RPBE ΔSCF on r2SCAN+rVV10 geometries run on uncovered (110) face of tungsten, Mo atom (in C5MoO5; bonded to 5 C, and to 4 W of the surface) of reacted Mo(CO)6 (split into C5MoO5 (on W) and CO (on W)), adsorbate coverage of 0.88 per nm² (remark: its lab check passed, but had no case like this; its calibration, in a metal, may not carry over; other products may be lower; less sure for a transition metal in a compound) finished: core-level Mo 3d5/2 binding energy (from the Fermi level, calibrated to one measured line) = 227.72 eV
r2SCAN ΔSCF on r2SCAN+rVV10 geometries run on bare Mo(110), surface Mo atom (bonded to 10 Mo, and to 2 C and Ru of the adsorbate; 0.1 Å above the adsorbate-free surface's top heavy atom; one of 2 alike) beside intact adsorbed RuCp2, coverage 0.89 per nm² (remark: its lab check passed, but had no case like this; partly dissociated, with a bond stretched by over 18%) finished: core-level Mo 3d5/2 binding energy (from the Fermi level, calibrated to one measured line) = 227.82 eV, core-level Mo 3d5/2 binding-energy shift (relative to the substrate's own line) = -0.08 eV, initial-state part of the Mo 3d5/2 shift (relative to the substrate's own line) = 0.04 eV, final-state (screening) part of the Mo 3d5/2 shift (relative to the substrate's own line) = -0.12 eV
HSE06 ΔSCF on r2SCAN+rVV10 geometries run on bare anatase-phase TiO2 (101) substrate, Mo atom (in F5Mo; bonded to 5 F, and to O of the surface) of reacted MoF6 (split into F5Mo (on O and Ti) and F (on Ti)), adsorbate coverage of 0.86 per nm² (remark: its lab check passed, but had no case like this; its calibration, in a metal, may not carry over; other products may be lower; less sure, as electrons probably drifted into a level that the hole pulls down; functionals disagree widely; less sure for a transition metal in a compound) finished: core-level Mo 3d5/2 binding energy (from the vacuum level of the adsorbate-free surface, calibrated to one measured line) = 241.23 eV
PBEsol ΔSCF on r2SCAN+rVV10 geometries run on bare Pt(111), Mo atom (in ClMoO2; bonded to 2 O and Cl, and to 2 Pt of the surface) of the adsorbed product of the step MoO2Cl2 → MoO2Cl* + Cl*, coverage 0.94 per nm² (remark: its lab check passed, but had no case like this; the program warned about the relaxation's electronic state; its calibration, in a metal, may not carry over; the product may have lower forms; less sure for a transition metal in a compound) finished: core-level Mo 3d5/2 binding energy (from the Fermi level, calibrated to one measured line) = 229.63 eV
HSE06 ΔSCF on r2SCAN+rVV10 geometries run on amorphous HfO2 with 6.7 OH per nm², Mo atom (in ClMoO2; bonded to 2 O and Cl, and to 2 O of the surface) of the adsorbed product of the step O-H* + MoO2Cl2 → O-MoO2Cl* + HCl, coverage 0.84 per nm² (remark: its lab check passed, but had no case like this; one small patch, and a learned potential made the glass; its calibration, in a metal, may not carry over; the product may have lower forms; less sure, as electrons probably drifted into a level that the hole pulls down; functionals disagree widely; less sure for a transition metal in a compound) finished: core-level Mo 3d5/2 binding energy (from the vacuum level of the adsorbate-free surface, calibrated to one measured line) = 237.74 eV
r2SCAN ΔSCF on r2SCAN+rVV10 geometries run on O-precovered Ru(0001) (0.25 ML, hcp sites, 2×2), Mo atom (in ClMoO2; bonded to 2 O and Cl, and to O of the surface) of the adsorbed product of the step MoO2Cl2 → MoO2Cl* + Cl*, adsorbate coverage of 0.99 per nm² (remark: its lab check passed, but had no case like this; its calibration, in a metal, may not carry over; the product may have lower forms; less sure for a transition metal in a compound) finished: core-level Mo 3d5/2 binding energy (from the Fermi level, calibrated to one measured line) = 230.01 eV
r2SCAN ΔSCF on r2SCAN+rVV10 geometries run on clean RuAl(110) surface, Mo atom (bonded to O and 4 Cl, and to Al and Ru of the surface) of intact adsorbed MoOCl4, adsorbate coverage of 1.00 per nm² (remark: its lab check passed, but had no case like this; its calibration, in a metal, may not carry over; at best metastable, as a reacted form is lower; less sure for a transition metal in a compound) finished: core-level Mo 3d5/2 binding energy (from the Fermi level, calibrated to one measured line) = 228.59 eV
r2SCAN ΔSCF on r2SCAN+rVV10 geometries run on clean GaN(10-10) surface, Mo atom (in Cl2MoO2; bonded to 2 O and 2 Cl, and to N of the surface) of reacted MoO2Cl2 (split into ClMoO2 (on Ga and N) and Cl (on Ga)), adsorbate coverage of 1.01 per nm² (remark: its lab check passed, but had no case like this; its calibration, in a metal, may not carry over; other products may be lower; less sure, as electrons probably drifted into a level that the hole pulls down; functionals disagree widely; less sure for a transition metal in a compound) finished: core-level Mo 3d5/2 binding energy (from the vacuum level of the adsorbate-free surface, calibrated to one measured line) = 236.71 eV
HSE06 ΔSCF on HSE06+D3(BJ) geometries run on amorphous Al2O3 on monolayer MoS2, mean line of the regular Mo atoms inside the monolayer MoS2 in a stack (remark: one small model of the interface) finished: core-level Mo 3d5/2 binding energy (from the valence band maximum of monolayer MoS2, calibrated to one measured line) = 228.38 eV
RPBE ΔSCF on r2SCAN+rVV10 geometries run on uncovered (111) face of copper, Mo atom (in C5MoO5; bonded to 5 C, and to 2 Cu of the surface) of the adsorbed product of the step Mo(CO)6 → Mo(CO)5* + CO*, adsorbate coverage of 1.14 per nm² (remark: its lab check passed, but had no case like this; its calibration, in a metal, may not carry over; the product may have lower forms; less sure for a transition metal in a compound) finished: core-level Mo 3d5/2 binding energy (from the Fermi level, calibrated to one measured line) = 227.97 eV
PBEsol ΔSCF on r2SCAN+rVV10 geometries run on (111) surface of TiN with a full oxygen overlayer where the next nitrogen layer would lie and hydrogen on every third oxygen atom, Mo atom (in ClMoO2; bonded to 2 O and Cl, and to O of the surface) of the adsorbed product of the step O-H* + MoO2Cl2 → O-MoO2Cl* + HCl, adsorbate coverage of 1.08 per nm² (remark: its lab check passed, but had no case like this; an idealized termination; its calibration, in a metal, may not carry over; the product may have lower forms; less sure for a transition metal in a compound) finished: core-level Mo 3d5/2 binding energy (from the Fermi level, calibrated to one measured line) = 230.29 eV
PBEsol ΔSCF on r2SCAN+rVV10 geometries run on uncovered (0001) face of cobalt, Mo atom (bonded to 2 O and 2 Cl, and to Co of the surface) of intact adsorbed MoO2Cl2, adsorbate coverage of 1.19 per nm² (remark: its lab check passed, but had no case like this; partly dissociated, with a bond stretched by over 18%; its calibration, in a metal, may not carry over; at best metastable, as a reacted form is lower; about the mean of a spin-split line; less sure for a transition metal in a compound) finished: core-level Mo 3d5/2 binding energy (from the Fermi level, calibrated to one measured line) = 229.20 eV
PBEsol ΔSCF on r2SCAN+rVV10 geometries run on Ge(100)-(2×1) with every dimer capped by one OH and one H, the OH groups aligned on one side of the row, Mo atom (in ClMoO2; bonded to 2 O and Cl, and to 2 O of the surface) of the adsorbed product of the step O-H* + MoO2Cl2 → O-MoO2Cl* + HCl, adsorbate coverage of 0.78 per nm² (remark: its lab check passed, but had no case like this; its calibration, in a metal, may not carry over; the product may have lower forms; less sure, as electrons probably drifted into a level that the hole pulls down; functionals disagree widely; less sure for a transition metal in a compound) finished: core-level Mo 3d5/2 binding energy (from the vacuum level of the adsorbate-free surface, calibrated to one measured line) = 236.03 eV